compound; space group; case; functional; remark; result; lab value
CdLi₂Ge; #225; neutral cadmium-on-lithium antisite defect, 32-atom supercell, elemental reference states; MACE-MPA-0 (machine-learned potential); -; formation enthalpy 0.85 eV; -
GaCr₃Mg₂S₈; #166; neutral magnesium vacancy, supercell of 28 atoms; r2SCAN+rVV10; not the ground state; "computed largest gap near E_F 0.631 eV; computed energy gap between occupied and unoccupied states 0.036 eV"; -
BaIrSbO6; P312; neutral H interstitial, 27-atom cell; ωB97X; doubtful; computed largest gap near E_F 6.253 eV; -
Ir₂CaSiGe (100); #129; 8.3-Å-thick slab; GGA-PBEsol; -; E_surf 1.47 J/m2; -
Zn₂CsBO₃Cl₂; #155; -; GGA-PBEsol; -; E_f -1.88 eV/atom; -
Sc2CuSe; Cmcm; (110) surface, 10.8 Å film; GGA-PBEsol; -; E_vac − E_F 3.11 eV; -
In₄CoPd; #123; -; HSE06; -; atomic volume 20.5 Å3/atom; -
famatinite-type Cu₃SbSe₄; -; substitutional silicon impurity at the copper site (site 2 of 2), on 1 of 24 sublattice sites; SG4; doubtful: it includes the strain energy of another functional's geometry; substitution energy 0.32 eV; -
Bi₂AuY; #12; neutral bismuth vacancy (12-fold site), 32-atom supercell, elemental reference states; r²SCAN; -; formation enthalpy 0.31 eV; -
Ca₅Sr₃; #166; -; GGA-PBEsol; -; frequency of the lowest Γ-point optical mode (negative values denote imaginary frequencies) 22.38 cm-1; -
TaMo₂VS₈; #25; substitutional chromium impurity at the molybdenum site (site 2 of 2), on 1 of 4 sublattice sites; HISS; -; "total spin magnetic moment of the cell 3.903 μB; largest on-site spin moment 2.712 μB"; -
In₂Pd₄ZrHf; #187; neutral zirconium vacancy, 32-atom supercell, elemental reference states; rMS-RPBEl; doubtful: it includes the strain energy of another functional's geometry; formation enthalpy 3.44 eV; -
BiCo₂O₆; #162; -; r2SCAN+rVV10; doubtful: it includes the strain energy of another functional's geometry; E_f -1.17 eV/atom; -
HfNiCuIn; P-3m1; Ta substituting for Hf, 1 in 8; SG4; doubtful: it includes the strain energy of another functional's geometry; substitution energy 1.11 eV; -
VNa₂KSe₄ (100); #121; 3.7-Å-thick slab; r²SCAN; -; computed bandgap energy 1.65 eV; -
Ag₃Te₂; #3; substitutional lithium impurity at the silver site (10-fold site), on 1 of 18 sublattice sites; r²SCAN; -; substitution energy -1.36 eV; -
Fe₃MnSe₄; #111; substitutional gold impurity at the manganese site, on 1 of 4 sublattice sites; GGA-PBEsol; -; "unit-cell parameter a 5.324 Å; lattice parameter c 5.329 Å; ⟨d⟩ from the doped site to its 10 NNs 2.631 Å; lattice volume change on a per-atom basis 0.388 %"; -
Al₂NiPd₃Zr₂; #156; -; GGA-PBEsol; -; "electronic density of states near the Fermi level (within about 0.2 eV) 0.639 states/eV per atom; arithmetic mean of the Voigt and Reuss shear moduli 56.02 GPa; Hill Young's modulus E_H 150.6 GPa; C11 242.5 GPa; C12 131.5 GPa; C13 111.3 GPa"; -
RuMgBa₂O₆; #225; -; r2SCAN+rVV10; not the ground state; "electronic density of states near the Fermi level (within about 0.4 eV) 0.328 states/eV per atom; spin polarisation of the electronic states near the Fermi level 95.95 %; largest on-site spin moment 1.178 μB"; -
IrV₇; #229; -; optB88-vdW; -; electronic density of states near the Fermi level (within about 0.4 eV) 1.204 states/eV per atom; -
gallium sesquiselenide; #12; neutral interstitial selenium, supercell of 30 atoms; r2SCAN+D3(BJ); -; displacement d_max of the most displaced host atom 0.745 Å; -
W₅Ta; #12; -; GGA-PBEsol; -; bulk modulus 304 GPa; -
HgCd₄SeTe₄; #8; -; MACE-MPA-0 (machine-learned potential); -; atomic volume 35.4 Å3/atom; -
corundum-type gallium sesquioxide; -; substitutional selenium impurity at the oxygen site, on 1 of 24 sublattice sites; DD-RSH-CAM; -; "computed largest gap near E_F 4.336 eV; computed energy gap between occupied and unoccupied states 4.336 eV"; undoped Ga2O3 (α, corundum, R-3c): band gap = 5.1 eV
AlIn₆Sb₇; #1; neutral antimony vacancy (site 1 of 7), 28-atom supercell, elemental reference states; PBEsol+D3(BJ); doubtful: it includes the strain energy of another functional's geometry; formation enthalpy 2.68 eV; -
In₃Pd₆Ag₃Au₂Ni; #8; -; MS1; doubtful; "electronic density of states near the Fermi level (within about 0.4 eV) 0.763 states/eV per atom; spin polarisation of the electronic states near the Fermi level -30.63 %; largest on-site spin moment 0.736 μB"; -
AuAgK₂Te₂ (112̄0); #187; 9.4-Å-thick slab; HSE06; doubtful: it includes the strain energy of another functional's geometry; E_surf 0.27 J/m2; -
Sn₂AlZr₅; #15; neutral zirconium-on-tin antisite defect, supercell of 32 atoms; HISS; -; electronic density of states near the Fermi level (within about 0.4 eV) 0.660 states/eV per atom; -
Mo₈WTa₃; #1; neutral tantalum vacancy (site 2 of 3), 24-atom supercell, elemental reference states; r2SCAN+SOC; doubtful: it includes the strain energy of another functional's geometry; formation enthalpy 4.37 eV; -
arsenopyrite-type rhodium diantimonide (001); -; 12.0-Å-thick slab; r²SCAN; -; E_surf 0.94 J/m2; -
In₅KS₈; #12; neutral interstitial indium, supercell of 28 atoms; HSE06; -; "computed largest gap near E_F 1.610 eV; computed energy gap between occupied and unoccupied states 0.000 eV"; -
pentavanadium octasulfide; #12; substitutional rhodium impurity at the sulfur site (site 1 of 3), on 1 of 16 sublattice sites; GGA-PBEsol; -; substitution energy 2.56 eV; -